Computed values

Ge3Sn (P-3m1) was studied in PET-OMat-S (machine-learned potential), where its mean atomic volume equals 27 Å^3/atom.
Within HSE06 hybrid DFT, Ni2AgCuIn2 (P3m1) is found to have a calculated band gap of 0.0 eV.
Within r²SCAN+rVV10, Ti5Cu (Cmmm) is found to have a formation energy from the elements of 0.0 eV/atom.
Within HSE06 hybrid DFT, SnPbGe2Si8 (P1) is found to have a mean atomic volume of 23 Å^3/atom.
Within HSE06 hybrid DFT, TaNi6Sn (P4/mmm) is found to have a formation energy from the elements of -0.2 eV/atom.
Within DFT (PBEsol), InGa3NP2As (Pmm2) (+1.5% isotropic strain within the (001) plane) (remark: without LO-TO splitting) is found to have a highest-frequency Γ mode without LO–TO splitting of 543 cm-1.
Within r2SCAN meta-GGA, double perovskite Ba2ScNbO6 (Fm-3m) is found to have a total (electronic + ionic) dielectric constant of 47. As measured, Ba2ScNbO6 (phase not stated) has a static permittivity of 35.7 (ceramic, microwave).
Within DFT (PBEsol), germanium nitride (P31c) ([11-20] axis strained uniaxially by -2.4%) (remark: doubtful: two programs disagree under PBEsol) is found to have a strain energy E_s of 5.311 meV per atom.
VMo5Ge2 (P-4m2) (using the TiMo5Ge2 cell parameters) was studied in r²SCAN+SOC, where its density of states within about 0.2 eV of the Fermi energy equals 0.527 states/eV per atom.
Zr2AuAl2 (P4/mbm) was studied in PET-OMat-S (machine-learned potential) (remark: without LO-TO splitting), where its highest-frequency Γ mode without LO–TO splitting equals 386 cm-1.
hexagonal dicobalt germanide was studied in HSE06 hybrid DFT (remark: without LO-TO splitting), where its highest-frequency Γ mode without LO–TO splitting equals 327 cm-1.
ordered Ga0.8Al0.2N (I-4m2) (P = 2 GPa) was studied in r2SCAN meta-GGA, where its mean atomic volume equals 11 Å^3/atom.
TiPtS2Se2 (P-3m1) (P = 6 GPa) was studied in GFN1-xTB (tight binding) (remark: doubtful: it relaxed to a cell whose proportions differ from the given one's by over 8%), where its lowest ω_opt(Γ) (< 0 if imaginary) equals 45.39 cm-1.
Within r2SCAN meta-GGA, PbHg2ZnTeS3 (Pmm2) is found to have a formation energy from the elements of -0.4 eV/atom.
In5Sb3Se3 (Pmm2) was studied in DFT (PBEsol) (remark: without LO-TO splitting), where its highest-frequency Γ mode without LO–TO splitting equals 228 cm-1.
Within HSE06 hybrid DFT, VW3 (P4/mmm) is found to have a θ_D from elastic constants of 376.5 K.
Within DFT (PBEsol), KMg4PAs2 (P4/mmm) is found to have a lowest ω_opt(Γ) (< 0 if imaginary) of 47.81 cm-1.
Mg4RhPd (P4/mmm) was studied in r2SCAN meta-GGA, where its mass density equals 4.895 g cm⁻³, its avg. NN distance r_NN equals 2.698 Å, its lattice constant a equals 3.197 Å, its cell parameter along the c axis equals 10.17 Å and its avg. NN distance at the Pd site (8 neighbors) equals 2.722 Å.
InB4NAs4 (R3m) was studied in vdW-DF, where its orientationally averaged effective hole mass (harmonic average) equals 0.309 m0.
SrLaPd2 (P4/mmm) was studied in DFT (PBEsol), where its B_0 equals 56 GPa.
Within r2SCAN meta-GGA, YSc5WO12 (P1) (remark: doubtful) is found to have an orientationally averaged effective hole mass (harmonic average) of 1.295 m0.
CaPtN (P4/mmm) was studied in PET-MAD-S 1.6 (machine-learned potential), where its lowest ω_opt(Γ) (< 0 if imaginary) equals 140.1 cm-1.
Mg2B (P-3m1) was studied in r2SCAN meta-GGA, where its mean atomic volume equals 16 Å^3/atom.
Within r2SCAN meta-GGA, PtCuAsS2 (Cmc2_1) (remark: doubtful: it includes the strain energy of another functional's geometry) is found to have a formation energy from the elements of -0.5 eV/atom.